Simulation summary

Within LAK on r2SCAN geometries, a Zn atom (bonded to 4 O; 2.23 Å from the defect) at an O vacancy holding one H (charge -1; as H on metal; the missing O was bonded to 2 In, 1 Ga and 1 Zn; nearest metals In at 1.6 Å, In at 2.0 Å, Zn at 2.2 Å, Ga at 3.3 Å and Ga at 3.4 Å) in amorphous InGaZnO4 (remark: such values missed their lab check; a learned potential made the glass; metals trap two of the electrons, and in HSE06 such forms are almost never as stable as charge +1; the sign means little, as η is near 1) is found to have a ⁶⁷Zn quadrupolar coupling constant C_Q of 30.8 MHz.